Calculated properties

compound & symmetry & system & functional & wire grid polarizer contrast ratio at 277 nm [dB] & transmittance of the wire-grid polariser at a wavelength of 277 nm [%] \\
\hline
Sc₅SbTe₄ & No. 87 & gap: HSE06, wavelength: 277, period: 76, width: 23, height: 114 & Meep, on r²SCAN+rVV10 & 22.9 & 65 \\